Calculated properties

| crystal | symmetry | system | method | remark | result |
|---|---|---|---|---|---|
| sapphire (Al2O3) | - | Hg substitutional on Al, charge 0, spin 1/2, about C1 symmetry, nucleus: O with 4 Al at 1.84 to 2.00 Å, 6.01 Å from the atom with the most spin | HSE06 | - | ¹⁷O isotropic hyperfine coupling constant -6.65 MHz; electron–nuclear dipolar coupling constant T for ¹⁷O (A∥ = A_iso + 2T) -3.74 MHz; nuclear quadrupole coupling constant of ¹⁷O 2.16 MHz; η_Q 0.75; local spin population from Voronoi analysis 0.021 electrons; s contribution to the site's PAW-sphere spin magnetisation 0.001 electrons |
| amorphous phase of Y2O3 | - | one He atom, at one cell's lowest site, centred 2.46 Å from the nearest atom of the undisturbed glass, closest contact He to O 2.59 Å | r2SCAN+rVV10 | not checked against measurements; a learned potential made the glass | ΔE_sol (free gas → dissolved state, negative if exothermic) 0.14 eV; vibrational zero-point contribution to the solution energy E_sol 0.04 eV |
| MoOCl on Si-terminated Mo3Si(110) with 8.9 O atoms per nm² preadsorbed | - | 1.35 nm² cell | RPBE//rev-vdW-DF2 | the same calculation in rev-vdW-DF2 missed its lab check on clean surfaces; the surface itself rearranges; the layer rearranges into a higher form than its reference, and a lower one may exist; the layer has a lower arrangement that the search missed | binding energy to the surface (negative if bound) -3.61 eV; coverage-induced change in adsorption energy from the clean surface (positive if weaker) 0.33 eV |
| the second transition state in the aqueous cleavage of the Si-N bond of Si(NHSiH3)2F-NHSiH3 (a cluster model of silicon nitride) by water (helped by acetic acid) | - | 3 further explicit waters, etchant at 1 mol/L, associative path; at this point: H transfer | ωB97M-V/SMD//B3LYP-D4 | - | bond order (Wiberg) of the Si–N linkage to the departing fragment 0.62; IAO charge on the central Si atom 1.78 e; partial charge on the leaving nitrogen from intrinsic atomic orbital analysis -1.08 e |
| tetragonal SrTiO3 | - | Au substitutional on Ti, net spin 0 μB at charge +1 and 1 μB at charge 0 | HSE06 | one charge is never the lowest (negative U); depends on the cell's size; may include a distortion of the host itself; such values missed their lab check | reorganisation energy λ for q = +1, starting at the q = 0 equilibrium geometry 1.35 eV; Huang-Rhys parameter for charge state +1, from the relaxed geometry of charge state 0 32; ħω_eff, charge state q = +1, along the +1/0 configuration coordinate 37 meV; reorganisation energy λ for q = 0, starting at the q = +1 equilibrium geometry 1.37 eV; Huang-Rhys parameter for charge state 0, from the relaxed geometry of charge state +1 33; ħω_eff, charge state q = 0, along the +1/0 configuration coordinate 36 meV |
| adsorbed MoCl5 on the Si-terminated tetragonal-phase MoSi2(112) slab with a preadsorbed CH3 coverage of 6.5 nm⁻² | - | 1.24 nm² cell | r2SCAN+rVV10//rev-vdW-DF2 | the same calculation in rev-vdW-DF2 missed its lab check on clean surfaces; the surface itself rearranges; includes a transfer of charge that depends on the cell, and is probably overstated; it may split as it lands; the layer has a lower arrangement that the search missed; may include a further rebuilding of the surface | binding energy to the surface (negative if bound) -1.69 eV |
| NbN | P-6m2 | Pd migration by the interstitial mechanism | PBEsol on r2SCAN geometries | not checked against measurements | migration barrier within the (001) plane 1.97 eV; E_m (3D), upper bound 2.54 eV; solution energy at the highest saddle point, relative to bulk Pd 13.07 eV |
| Co substituting for Si at the (101) twin boundary in C54 TiSi2 | - | one solute atom per 0.80 nm², with a the shortest axis and c the longest | r2SCAN | not checked against measurements; the host has moments that may be an artifact | Rice-Wang ΔW_sep per solute, most favorable free-surface site on either side of the fracture (< 0 embrittling) -0.48 eV; segregation-induced change in ideal work of fracture per unit area, solute at its most stable site on either fracture surface -0.10 J/m^2; solute segregation energy to the free surface of TiSi2, substitutional bulk reference, most favourable site on either fracture surface (negative favours segregation) -1.51 eV |